Calculated properties

[r²SCAN+rVV10] amorphous SiO2 surface bearing 4.1 OH groups per nm², reaction O-H* + HfCpCl3 → O-HfCl3* + CpH (HfCpCl3 = trichloro(cyclopentadienyl)hafnium) at a full inhibitor layer of bis(dimethylamino)dimethylsilane (bound by SiMe2(NMe2)2 + H* → SiC4H12N* + C2H7N; 2.1 per nm²), 1.45 nm² cell (remark: an unconfirmed saddle; one patch of a glass that a learned potential made; the slab has a lower form): reacting H-C distance at the transition state = 1.36 Å, reacting Hf-O distance at the transition state = 2.18 Å, reacting O-H distance at the transition state = 1.29 Å, smallest of 5 reacting Hf–C interatomic distances at the saddle point = 2.51 Å, longest reacting Hf–C distance at the TS (of 5) = 3.46 Å
[r²SCAN+rVV10] amorphous Si3N4 surface with 4.3 NH2 nm⁻² and 4.3 NH nm⁻², reaction N-H* + Ru(tmm)(CO)3 → N-Ru(CO)3(tmm·H)* (Ru(tmm)(CO)3 = tricarbonyl(trimethylenemethane)ruthenium) at a full inhibitor layer of hexafluoroacetylacetone (enol) (bound by Hhfac + NH2* → C5HO2F6* + NH3; 1.7 per nm²), less one molecule per cell,, 1.16 nm² cell (remark: one patch of a glass that a learned potential made; the slab has a lower form): reacting H-C distance at the transition state = 2.32 Å, reacting Ru-N distance at the transition state = 2.87 Å, reacting N-H distance at the transition state = 1.02 Å, reacting Ru-C distance at the transition state = 3.13 Å